Computed values

At the DLPNO-CCSD(T)/CBS//B3LYP-D4 plus ωB97M-V/SMD solvation level, the aqueous reaction HF + SiCl(OH)2(OSiH3) → HCl + SiF(OH)2(OSiH3) (undissociated molecules at 1 mol/L in pure water, no explicit solvent) (remark: checked against only a few measurements; the continuum hydrates HF too weakly) shows a ΔG of reaction (25 °C) of -45.8 kJ/mol.

According to LC-ωPBE-D3(BJ)/SMD//B3LYP-D4, the solution-phase reaction H$_{2}$O + SiH(OH)(GeH$_{3}$)$_{2}$ → Si(OH)$_{2}$(GeH$_{3}$)$_{2}$ + H$_{2}$ (solvent: water) (solutes in molecular (undissociated) form, 1 M in pure water, implicit solvation only) (remark: checked against only a few measurements) has a ΔG of reaction (25 °C) of -71.8 kJ/mol.

At the ωB97M-V/SMD//B3LYP-D4 level, the aqueous reaction H2O + Si(OH)3(N(SiH3)2) → Si(OH)4 + SiH3(NHSiH3) (undissociated molecules at 1 mol/L in pure water, no explicit solvent) (remark: checked against only a few measurements) shows a ΔG of reaction (25 °C) of -39.7 kJ/mol and a reaction energy (electronic, no ZPE or thermal corrections) of -20.1 kJ/mol.

According to ωB97M-V/C-PCM//B3LYP-D4, the solution-phase reaction HF + SiH$_{2}$(OH)(SiH$_{2}$OH) → SiH$_{2}$F(OH) + SiH$_{3}$(OH) (solvent: water) (solutes in molecular (undissociated) form, 1 M in pure water, implicit solvation only) (remark: checked against only a few measurements) has a ΔG of reaction (25 °C) of -163.9 kJ/mol.

At the PBE0-D3(BJ)/SMD//B3LYP-D4 level, the solution-phase reaction HF + GeH(SiH$_{3}$)$_{3}$ → GeF(SiH$_{3}$)$_{3}$ + H$_{2}$ (solvent: water) (solutes in molecular (undissociated) form, 1 M in pure water, implicit solvation only) (remark: checked against only a few measurements; the continuum hydrates HF too weakly) shows a ΔG of reaction (25 °C) of -6.5 kJ/mol.

According to ωB97M-V/C-PCM//B3LYP-D4, the solution-phase reaction HCl + GeCl(OH)$_{2}$(OGeH$_{3}$) → GeH$_{3}$(OH) + GeCl$_{2}$(OH)$_{2}$ (solvent: water) (solutes in molecular (undissociated) form, 1 M in pure water, implicit solvation only) (remark: checked against only a few measurements) has a ΔG of reaction (25 °C) of -19.0 kJ/mol.

According to r2SCAN-D4/SMD//B3LYP-D4, the reaction HF + Zn(OH)(OGa(OH)$_{2}$(H$_{2}$O))(H$_{2}$O)$_{2}$ → Ga(OH)$_{3}$(H$_{2}$O) + ZnF(OH)(H$_{2}$O)$_{2}$ in water (solutes in molecular (undissociated) form, 1 M in pure water, implicit solvation only) (remark: checked against only a few measurements; the continuum hydrates HF too weakly) has a ΔG of reaction (25 °C) of 17.7 kJ/mol.

According to PBE0-D3(BJ)/SMD//B3LYP-D4, the aqueous reaction H2O + [GeF6]²⁻ → HF + [GeF5(OH)]²⁻ (solutes in molecular (undissociated) form, 1 M in pure water, implicit solvation only) (remark: checked against only a few measurements; the continuum hydrates HF too weakly; continuum solvation is poor at so high a charge) has a ΔG of reaction (25 °C) of 54.1 kJ/mol.

At the ωB97M-V/C-PCM//B3LYP-D4 level, the aqueous reaction H2O + [BF(OH)3]⁻ → HF + [B(OH)4]⁻ (undissociated molecules at 1 mol/L in pure water, no explicit solvent) (remark: ωB97M-V favors borates' fluorination far too much, to judge by measurements) shows a ΔG of reaction (25 °C) of 60.0 kJ/mol.

According to PBE0-D3(BJ)/SMD//B3LYP-D4, the aqueous reaction HF + Si(OH)2(NHSiH3)(OP(O)(OH)2) → SiH3(NH2) + SiF(OH)2(OP(O)(OH)2) (undissociated molecules at 1 mol/L in pure water, no explicit solvent) (remark: checked against only a few measurements; the continuum hydrates HF too weakly) has a ΔG of reaction (25 °C) of -58.3 kJ/mol.

According to r2SCAN-D4/SMD//B3LYP-D4, the aqueous reaction Si(OH)(CH3)2(OSiH3) + HF → SiF(OH)(CH3)2 + SiH3(OH) (undissociated molecules at 1 mol/L in pure water, no explicit solvent) (remark: checked against only a few measurements; the continuum hydrates HF too weakly) has a ΔG of reaction (25 °C) of -38.2 kJ/mol.

According to DLPNO-CCSD(T)/CBS//B3LYP-D4 plus ωB97M-V/SMD solvation, the aqueous-phase conversion of Sn(OH)$_{3}$(OGa(OH)$_{2}$(H$_{2}$O)) and H$_{3}$PO$_{4}$ into P(O)(OH)$_{2}$(OGa(OH)$_{2}$(H$_{2}$O)) and Sn(OH)$_{4}$ (solutes in molecular (undissociated) form, 1 M in pure water, implicit solvation only) (remark: checked against only a few measurements) has a ΔG of reaction (25 °C) of -35.4 kJ/mol.